Computed values

With HISS, we obtain for a Si dangling bond (backed by three Si) with B in place of the Si near the interface of SiO2 on Si0.75Ge0.25(001) strained to Si (0.8 Å deep in Si0.75Ge0.25, measured from interface 2) (remark: one site in one model; shallow levels aren't counted) a lowest-energy charge state with the Fermi level at the Si0.75Ge0.25 valence band edge of 0.00 e and a q (E_F at Si0.75Ge0.25 CBM) of -1 e.